Calculated properties

At the hybrid DFT (HSE06) level, Cu₂NiF₉ in #5 shows a calculated Eg of 3.2 eV.
At the DFT (r2SCAN) level, LiInSeS in #24 shows a calculated Eg of 2.4 eV.
According to r²SCAN+rVV10, C16H14Br2N2O2 in P21/c has a calculated Eg of 3.7 eV.
According to r²SCAN+rVV10, KAmBr3 in Cmcm has a calculated Eg of 0.8 eV.
At the hybrid DFT (HSE06) level, CuScSnTe₃ in #11 shows a calculated Eg of 0.9 eV.
At the hybrid DFT (HSE06) level, Y2Ni4As3P in P-4m2 shows a calculated Eg of 0.0 eV.
According to hybrid DFT (HSE06), Cu₂NiO₄ in #88 has a calculated Eg of 1.7 eV.
At the hybrid DFT (HSE06) level, KGdCdTe₃ in #63 shows a calculated Eg of 2.2 eV.
According to hybrid DFT (HSE06), Ca₂Mo₃O₈ in #186 has a calculated Eg of 1.8 eV.
At the r²SCAN+rVV10 level, At₂Cl in #5 shows a calculated Eg of 1.4 eV.
At the r²SCAN+rVV10 level, BiIBr4 in C2/c shows a calculated Eg of 2.1 eV.
According to hybrid DFT (HSE06), CsNaCeCl₆ in #163 has a calculated Eg of 3.3 eV.
According to hybrid DFT (HSE06), K2CdPH in P21/m has a calculated Eg of 2.1 eV.
According to hybrid DFT (HSE06), Rb₃AuBr₆ in #71 has a calculated Eg of 1.6 eV.
According to DFT (r2SCAN), Zr₂Ru₅B₂Sb in #127 has a calculated Eg of 0.0 eV.
According to hybrid DFT (HSE06), TlAcSeS in R3m has a calculated Eg of 2.6 eV.